DFT results

- Sr5Ti2N6 (C2/c), Tm on Sr's site, site 8f at 0.16 0.38 0.72: r2SCAN with HSE06 band edges (remark: further charges may be stable) emission FWHM at 300 K for hole capture in charge state 0 0.45 eV
- Sn2TeS3 (C2/m), F on S's site, site 8j at 0.22 0.25 0.67, in the growth that favours it most: r2SCAN+rVV10 with HSE06 band edges (remark: further charges may be stable) defect formation enthalpy with the Fermi energy at midgap 0.05 eV
- HfZrO4 (Pc), Hf vacancy, an ordered alloy: HSE06 (remark: v_Hf(0) can rearrange into a lower defect; the host may rearrange around v_Hf(0); v_Hf can rearrange into a lower defect) total magnetic moment in charge state 0 0 Bohr magnetons
- cubic perovskite CsCaF3 (Pm-3m, no. 221), substitutional sulfur impurity at the fluorine site: r2SCAN with HSE06 band edges (remark: further charges may be stable) zero-phonon line (ZPL) for hole capture at q = -1 4.98 eV, dFC (hole capture, initial charge state -1) 0.98 eV, avg. phonon energy (h⁺ capture at q = -1) 40 meV, lower-bound Huang-Rhys factor for capture of a hole by the defect with charge -1 24.3, classical barrier ΔEb for non-radiative hole capture in the -1 charge state 4.07 eV, photoluminescence peak energy for radiative recombination of a valence-band hole with the defect in charge state -1 4.00 eV
- CdPuO2(TeO3)2 (C2/m, no. 12): r2SCAN+rVV10 area-normalized exfoliation energy 36.3 meV Å⁻², exfoliation energy per atom 91 meV atom⁻¹, monolayer ionization potential 5.70 eV
- Zn3Te2Se (Cc), interstitial Se: r2SCAN+rVV10 with HSE06 band edges (2-/-) defect level above the top of the valence band 2.20 eV, (2-/-) defect level below the bottom of the conduction band 0.03 eV
- HfVGe (P4/nmm), (001) surface, ending in Hf over Ge: r2SCAN magnetization integrated within the sphere around each topmost V atom 0.75 Bohr magnetons
- La2Ni2O5 (C2/c, no. 15): r2SCAN+U calculated band gap Eg 2.3 eV
- h-BN (P63/mmc, no. 194), substitutional germanium impurity at the boron site: r2SCAN+rVV10 with HSE06 band edges (remark: The perfect crystal gains by a distortion that a defect or a carrier set off in another calculation, so it is probably unstable at 0 K, and these numbers are for the undistorted form) (0/+) defect level above the top of the valence band 2.02 eV, (0/+) defect level below the bottom of the conduction band 2.85 eV, (-/0) defect level above the top of the valence band 2.85 eV, (-/0) defect level below the bottom of the conduction band 2.02 eV
- K3PaSn2S6 (C2/m, no. 12), potassium-site vacancy, 4g (0, 0.32, 0), in the defect's most favourable growth limit: r2SCAN+rVV10 with HSE06 band edges energy of formation for net charge +1 with the electron chemical potential at the VBM 1.21 eV, energy of formation for net charge 0 with the electron chemical potential at the VBM 0.88 eV, energy of formation for net charge -1 with the electron chemical potential at the VBM 0.91 eV
- Fe13Ge3 (Pm-3m), (110) surface, ending in Fe6Ge2 over Fe7Ge: r2SCAN electron work function 4.6 eV
- YRhGa (Pnma), (100) surface, ending in Y over Ga: r2SCAN surface energy 1.5 J/m²